Within LDA, the CoTi$_2$S$_4$ (001) surface (space group C2/m) (film thickness 5.1 Å) (remark: doubtful: it includes the strain energy of another functional's geometry) is found to have a surface energy of 1.8 J m⁻².